compound & space group & case & theory & surface energy [J/m²] \\
\hline
alpha-Cu$_{3}$V$_{2}$O$_{8}$ & - & (011) face, outermost layer Cu, subsurface O & r²SCAN & 0.7 \\
LiBeP & P4/nmm, #129 & (101) face, outermost layer Li, subsurface Be & r²SCAN & 0.6 \\
Mo$_{2}$N & Pmmn, #59 & (001) face, outermost layer N, subsurface Mo & r²SCAN & 2.0 \\
Sr$_{2}$OsH$_{6}$ & Fm$\bar{3}$m, #225 & (110) face, outermost layer 2 H, subsurface Sr$_{2}$OsH$_{2}$ & r²SCAN & 0.8 \\
Zn$_{2}$GeSiN$_{4}$ & P2$_{1}$, #4 & (001) face, outermost layer N, subsurface ZnGe & r²SCAN & 2.0 \\
C$_{4}$H$_{6}$DyFO$_{6}$ & C2/m, #12 & (110) face, outermost layer O, subsurface DyHO & r²SCAN+rVV10 & 0.7 \\
rutile VO$_{2}$ & P4$_{2}$/mnm, #136 & (101) face, outermost layer O, subsurface V & r²SCAN & 0.9 \\
Sc$_{5}$Ge$_{3}$ & P6$_{3}$/mcm, #193 & (0001) face, outermost layer half a layer of Sc, subsurface Sc$_{3}$Ge$_{3}$ & r²SCAN & 1.4 \\
cubic Laves phase ZrCo$_{2}$ & - & (110) face, outermost layer half a layer of Co, subsurface ZrCo & r²SCAN & 2.4 \\
Ta$_{2}$Co$_{2}$AlSb & I$\bar{4}$2d, #122 & (101) face, outermost layer half a layer of Co, subsurface TaSb, Co and TaAl & r²SCAN & 2.5 \\
chromatite (CaCrO$_{4}$) & - & (110) face, outermost layer 2 O, subsurface CaCr & r²SCAN & 0.5 \\
CuAu-I ordered InGaAs2 & P-4m2 & (001) surface, ending in half a plane of Ga over As & r²SCAN+rVV10 & 0.9 \\